Calculated properties

| Formula | Symmetry | System | Functional | Result |
|---|---|---|---|---|
| monoclinic HfO₂ | P2₁/c | W–H complex (W_{Hf}–Hᵢ), charge -1, spin 1, about C1 symmetry, nucleus: W with 1 H at 1.64 Å and 7 O at 2.01 to 2.67 Å, part of the defect and with the most spin | HSE06 | atomic spin population (Voronoi partitioning) 1.473 electrons; PAW-sphere s spin population of the atom 0.086 electrons; p-projected spin magnetization within the atom's PAW sphere 0.003 electrons; integrated d spin density inside the atomic PAW sphere 1.453 electrons; f-projected spin magnetization within the atom's PAW sphere 0.001 electrons |
| 4H-CSi | - | Sc–vacancy complex (Sc_{Si}–V_{C}), 4H polytype, charge 0, spin 1/2, on the hexagonal site of C and the quasi-cubic site of Si, about Cs symmetry, nucleus: Si with 4 C at 1.88 to 1.89 Å, 3.01 Å from the atom with the most spin, mean of 2 alike | HSE06 | atomic spin population (Voronoi partitioning) 0.012 electrons; PAW-sphere s spin population of the atom 0.002 electrons; p-projected spin magnetization within the atom's PAW sphere 0.004 electrons; integrated d spin density inside the atomic PAW sphere 0.002 electrons |